First-principles data

- ordered MgGa0.5Al1.5O4 (space group R3m), (10-10) in-plane biaxial strain of -1.2%: DFT-HSE06 volume 9 Å³ per atom